Simulation summary

Ca4GeN4 (P21/c), interstitial Mg
functional: r2SCAN, against HSE06's band edges
min(ET − EV, EC − ET) for the deepest defect level: 0.53 eV

Gd2ZrO5 (P21/c)
functional: an estimate of Ce³⁺'s light (r2SCAN+U ΔSCF and a learned potential's force constants)
predicted Stokes shift ΔS of the Ce³⁺ activator: 0.31 eV
estimated FWHM of each of the two Ce³⁺ emission bands at 300 K: 250 meV

InPt2SrGe (P4/nmm, tetragonal)
functional: r²SCAN
formation enthalpy: -0.9 eV atom⁻¹

Al2V3C (P4132, cubic), (211) surface plane
functional: r²SCAN
E_surf: 2.6 J m-2

D023-Ga3Zr (I4/mmm, tetragonal), (114) surface plane, slab: large
functional: r²SCAN
fluorine adsorption energy calculated with the r²SCAN functional: -1.82 eV

HgMg2Se3 (Cmc21, orthorhombic)
functional: r²SCAN
formation enthalpy: -1.1 eV atom⁻¹

InZnAsSe (Pca21, orthorhombic)
functional: r²SCAN
shear modulus G: 28 GPa
E: 73 GPa

Co16HgCa3O32 (P1, triclinic)
functional: r2SCAN+U
remark: the magnetic order is undecided
net magnetic moment μ: 0.0 Bohr magnetons per atom

Ru2Ba3O7 (I4/mmm, tetragonal)
functional: r²SCAN
elongation of the Wulff shape: 1
flatness of the Wulff construction: 1.986
surface area fraction of the dominant form on the equilibrium crystal shape: 51 %
area-weighted mean surface energy from the Wulff construction: 0.71 J m-2
formation energy of a 5 nm nanoparticle: -2.099 eV atom⁻¹
sphericity Ψ of the equilibrium particle shape: 0.81

LiAg2PS4 (I-42m)
functional: an optimally tuned hybrid with spin-orbit coupling
computed E_gap: 3.3 eV

Ti5PtBa6O18 (P3m1, trigonal), (10-10) surface plane
functional: r²SCAN
E_surf: 1.1 J m-2

TlTiSbO6 (P312)
functional: r²SCAN
energy of the self-trapped hole level above the valence band maximum: 1.51 eV
stabilisation energy of the self-trapped hole relative to the delocalised hole: 0.547 eV

NiGeAs (Pmn21, orthorhombic)
functional: r²SCAN
formation enthalpy: -0.2 eV atom⁻¹

NiGe53 (F-43m, cubic)
functional: r²SCAN
shear modulus G: 48 GPa
E: 118 GPa

ordered Sb2Se2.25S0.75 (P-1, triclinic), Si at an interstitial site
functional: r2SCAN+rVV10, against HSE06's band edges
donor energy level below the bottom of the conduction band: 0.02 eV
min(ET − EV, EC − ET) for the deepest defect level: 0.43 eV

Pt8Ba8Te8SO47 (P1, triclinic)
functional: r2SCANh
volume: 16 Å³ per atom